Computed values

Formula & Symmetry & Case & Functional & Computed largest gap near E$_F$ [eV] & Computed electronic gap between occupied and empty levels [eV] \\
\hline
In$_2$Sc$_2$Y$_3$N$_7$ & #44 & neutral nitrogen vacancy (V$_\text{N}$) (site 2 of 7), 28-site supercell & DFT-HSE06 & 0.863 & 0.000 \\
Pb4SnS4Se & C2/m & neutral S vacancy (next to 6 Pb), 30-atom cell & HSEsol & 0.627 & 0.627 \\